compound & method & remark & result \\
\hline
CH3C(O)CHCHCHC(ads) on Ru(0001) & RPBE//rev-vdW-DF2 & the same calculation in rev-vdW-DF2 missed its lab check & formation energy taking CH4(g), H2O(g) and H2(g) as reference states 7.20 eV \\
atomic B adsorbed on Mo(321) & RPBE//rev-vdW-DF2 & the same calculation in rev-vdW-DF2 missed its lab check & E_f (vs. BH3(g), H2(g)) -1.11 eV \\